- Hf-Zr compound Hf₃Zr [Pm3̄m]: SOGGA lowest zone-centre optic mode frequency (negative when imaginary) 91.32 cm^-1
- HfZr₂NbN₄ (hafnium zirconium niobium nitride) [Pmm2]: GGA-PBEsol (remark: without LO-TO splitting) ω_max(Γ) 660 cm^-1